Oxygen in an interstitial position in TiAl3 in I4/mmm (other low-energy O position, 3 Al + 1 Ti coordination, distance to nearest ideal Al site 1.61 Å) was studied in PBEsol on rescaled r2SCAN geometries (remark: not checked against measurements), where its energy relative to the most stable r2SCAN site (O with 3 Al and 2 Ti neighbors) excluding zero-point energy equals 0.18 eV. Carbon in an interstitial position in Ti2N in P4_2/mnm (other low-energy position, C in place of a host N pushed off-site, C neighbors Ti ×6 and N ×1, C offset 0.13 Å from the nearest regular N lattice site) was studied in r2SCAN+rVV10 on rescaled r2SCAN geometries (remark: not checked against measurements; the lowest interstitial has a host atom off its site, which may take a high barrier to reach), where its relative energy (above r2SCAN's most stable site, which has C next to 6 Ti, host N displaced off the lattice sites; without zero-point energy) equals 0.05 eV. Carbon in an interstitial position in TaN in P-6m2 (another low site, C takes a site of N and pushes that atom out, C next to 1 N, host N displaced off the lattice sites, 0.61 Å from the nearest ideal N site) was studied in PBEsol on rescaled r2SCAN geometries (remark: not checked against measurements), where its relative energy (above r2SCAN's most stable site, which has C next to 1 N, host N displaced off the lattice sites; without zero-point energy) equals -0.17 eV. Within PBEsol on rescaled r2SCAN geometries, fluorine in an interstitial position in Al3Sc in Pm-3m (competing low-energy geometry, F–Al coordination number 2, d(F–nearest ideal Al site) = 1.48 Å) (remark: not checked against measurements) is found to have an energy relative to the most stable r2SCAN site (F with 3 Al and 1 Sc neighbors) excluding zero-point energy of 0.15 eV.